Calculated properties

Calculations on a slab model of the (010) surface of Li2Ga (thickness ≈ 9 Å, Zn substituted for the outermost Li) with PBE yield a work function of 4.17 eV. Calculations on the (101) surface of γ-TiCu in P4/nmm (13.8 Å film) with PBEsol yield a work function of 4.37 eV.